## RbY2TlSe4 in P-6m2, +1% biaxial strain in the (11-20) plane
r2SCANh results
calculated energy band gap: 2.66 eV

## Si2Ge3C in P3m1, no. 156
r²SCAN results
DOS near E_F (about ±0.2 eV): 0.099 states/eV per atom